Computed values

HSE06 on a learned potential's paths run on chalcopyrite AlAgSe2, Ag vacancy diffusion, ion charge: 1, path: the easiest finished: migration barrier = 0.38 eV
r²SCAN run on corundum Al2O3, vacancy-mediated Sn diffusion on the Al sublattice, q = -2 (remark: 1 of the search's elastic bands or relaxations gave no result, which could hide a lower path) finished: migration barrier (within the (0 0 1) plane) = 2.40 eV, top of the highest hop in which the guest moves = 1.93 eV, upper bound on the migration barrier (in all three dimensions) = 2.58 eV
HSE06 run on GaN (space group P63mc), Co migration by the interstitial mechanism, wurtzite, charge +2, unpaired electrons: 3 finished: migration barrier (within the (0 0 1) plane) = 1.30 eV
r²SCAN run on rutile TiO2, N interstitial migration, q = +3 finished: migration barrier (in all three dimensions) = 1.05 eV
r²SCAN run on ZnTe (zinc telluride), N interstitial migration, q = 0, unpaired electrons: 1 (remark: The search reached its limit of time before it had tried every likely hop, so a lower path is likelier than usual; this method missed its lab check) finished: migration barrier (in all three dimensions) = 0.80 eV
HSE06 run on YF3, Zn migration by the interstitial mechanism, orthorhombic, charge 0 (remark: this method missed its lab check) finished: migration barrier (along [0 1 0]) = 0.41 eV
r²SCAN run on hexagonal La2O3, Sn interstitial migration, q = +4 finished: migration barrier (within the (0 0 1) plane) = 1.43 eV, upper bound on the migration barrier (in all three dimensions) = 2.84 eV
RPA+ on r²SCAN's orbitals run on LiF (lithium fluoride), F vacancy diffusion, q = +1 finished: migration barrier (one hop, over the shortest distance, 2.82 Å) = 0.85 eV
r²SCAN run on fluorite-type CaF2, Ni interstitial migration, q = +2, unpaired electrons: 2 (remark: this method missed its lab check) finished: migration barrier (in all three dimensions) = 2.10 eV
RPA+ on HSE06's orbitals run on GaAs (gallium arsenide), Ni interstitial migration, q = 0 finished: migration barrier (in all three dimensions) = 0.43 eV
r²SCAN run on zircon-type ZrSiO4, S interstitial migration, q = -2 (remark: In r2SCAN a form with the displaced host atom further from the guest, or the host further rearranged, lies up to 0.7 eV below the lowest compact form) finished: migration barrier (along [0 0 1]) = 0.31 eV, upper bound on the migration barrier (in all three dimensions) = 0.44 eV
CCSD(T) embedded in RPA+ run on hexagonal BN, C interstitial migration, q = -2 (remark: this method missed its lab check) finished: migration barrier (within the (0 0 1) plane) = 0.94 eV